With r2SCAN-D4/SMD//B3LYP-D4 with no outer waters and a literature proton hydration energy, we obtain for the aqueous [Cu(H2P2O7)(H2O)5]/[Cu(H2P2O7)(H2O)2]⁻ couple with release of 3 H2O (ligand, in any protonation state: pyrophosphate) (remark: the same calculation in ωB97M-V/SMD missed its lab check; the method's mean absolute error on like measurements is 0.26 V) an E° vs SHE of 0.05 V.
With r2SCAN-D4/SMD//B3LYP-D4 with 12 explicit outer waters, we obtain for the aqueous half-reaction [Ru(C10H12N2O8)(H2O)]⁻ + e⁻ ⇌ [Ru(C10H12N2O8)(H2O)]²⁻ (ligand, in any protonation state: ethylenediaminetetraacetate) (remark: the method's mean absolute error on like measurements is 0.30 V; a structure keeps a stray imaginary mode) an E° vs SHE of -0.27 V.
With ωB97M-V/SMD//B3LYP-D4 with no outer waters, we obtain for aqueous [GeF(OH)5]²⁻ + 2 H⁺ + 2 e⁻ → [GeOF(OH)]²⁻ + 3 H2O (remark: this method missed its lab check; the method's mean absolute error on like measurements is 0.49 V) an E° vs SHE of -0.42 V.
With ωB97M-V/SMD//B3LYP-D4 with 12 explicit outer waters, we obtain for the aqueous half-reaction [GeF(OH)3(H2O)] + 2 e⁻ ⇌ [GeOF(OH)]²⁻ + 2 H2O (remark: the method's mean absolute error on like measurements is 0.19 V) an E° vs SHE of -0.90 V.
Calculations on the aqueous half-reaction [Cu(NH3)(H2O)5]³⁺ + e⁻ ⇌ [Cu(NH3)(H2O)4]²⁺ + H2O with PBE0-D3(BJ)/SMD//B3LYP-D4 with 12 explicit outer waters (remark: the method's mean absolute error on like measurements is 0.19 V; a structure keeps a stray imaginary mode) yield an E° vs SHE of 2.74 V.
With r2SCAN-D4/SMD//B3LYP-D4 with no outer waters and a literature proton hydration energy, we obtain for [WOF3(H2O)2](aq) + e⁻ ⇌ [WF3(OH)2(H2O)]⁻(aq) (remark: the same calculation in ωB97M-V/SMD missed its lab check; the method's mean absolute error on like measurements is 0.26 V; a species may have a lower form) an E° vs SHE of -1.24 V.